Calculated properties

BO5SbZn [No. 15] was studied in DFT (r2SCAN), where its shortest B–O distance equals 1.46 Å, its shortest Zn–O distance equals 1.90 Å and its shortest Sb–O distance equals 1.96 Å.